Computed values

monoclinic BiSbTe₃ in P2/m, No. 10, substitutional Cr impurity at the Sb site, ordered phase of the alloy by DD-RSH-CAM (remark: this charge state isn't settled) -> Cr–Te nearest-neighbour bond length for charge -1 2.88 Å, Cr off-site displacement, q = -1 0.17 Å